Calculated properties

At the r2SCAN meta-GGA level, hexagonal GdCo₂Cu₃ (P6/mmm) shows a volume of 14 Å³/atom.
According to PBE+U, SrCoF6 (R-3m) has a volume of 13 Å³/atom.
At the r²SCAN+D4 level, monoclinic IrSeBr (P2₁/m) shows a volume of 23 Å³/atom.
At the r²SCAN+rVV10 level, rhombohedral Ba₃La₂Sb₂Se₃ (R3m) shows a volume of 36 Å³/atom.